thermal Ru ALD on Ru(0001) with Ru(cod)(CO)3 as the precursor and then H2O as the co-reactant, doses: 10 Pa for 2 s then 100 Pa for 10 s, with 5 s purges, cod: 1,5-cyclooctadiene | a mean-field microkinetic model on rev-vdW-DF2 (worse than guessing on published processes) (remark: this model missed its lab check; the model has no sink for the precursor's carbon, so any that stays limits growth; no growth of Ru, with solid C favoured; that may be false, as this functional puts deposition too far uphill) | net Ru gain per ALD cycle at a substrate temperature of 100 °C 0.00 atoms/nm² | net Ru gain per ALD cycle at a substrate temperature of 200 °C 0.00 atoms/nm²
thermal atomic layer deposition of RuSi from sequential pulses of [RuCl2(CO)3]2 and then SiH3N(CH3)2 on the Ru/Si-terminated (110) surface of CsCl-type RuSi, doses: 10 Pa for 2 s then 100 Pa for 10 s, with 5 s purges | a mean-field microkinetic model on r2SCAN+rVV10//rev-vdW-DF2 (worse than guessing on published processes) (remark: this model missed its lab check; growth from the precursor alone may be false; the model has no sink for the precursor's carbon, so any that stays limits growth; some by-products' volatility is assumed; saturation is unsure, as dense layers rebuild the surface; unlimited, CVD-like growth from an endless supply of gas, off the film's composition, with solid C favoured; the amount may depend on the film's assumed reach; the outcome rests on a by-product's vapour pressure, which is very unsure) | net Ru gain per ALD cycle at a substrate temperature of 400 °C 47 atoms/nm² | net Si gain per ALD cycle at a substrate temperature of 400 °C 70 atoms/nm²